First-principles data

When an O vacancy near the interface of monoclinic HfO2(001) on amorphous SiO2 (1.9 Å into the amorphous SiO2 from interface 2, at a site bonded to 2 Si) is calculated with TASK (remark: one site in one model; shallow levels aren't counted; a nearby site is lower; a lower state of another sort isn't counted), the stable charge with the Fermi level at the VBM of monoclinic HfO2 is 2 e and the stable charge with the Fermi level at the CBM of monoclinic HfO2 is 0.00 e.